When an In atom occupying a Cd lattice site (site 2 of 2) in orthorhombic Be1 Cd3 O4 in Pmn2_1, No. 31 (substitution level 1/12) is calculated with HSE06 hybrid DFT, the calculated widest gap near the Fermi level is 1.559 eV and the calculated gap between filled and empty levels is 0.000 eV.
We ran GW (G0W0 from r2SCAN) on a vanadium atom occupying a Sn lattice site in orthorhombic Ca2 O4 Sn1 in Imma, No. 74 (substitution level 1/4) and found that its calculated widest gap near the Fermi level is 2.515 eV and its calculated gap between filled and empty levels is 2.515 eV. As measured, undoped Ca2 O4 Sn1 (Pbam) has a band gap of 5.05 eV.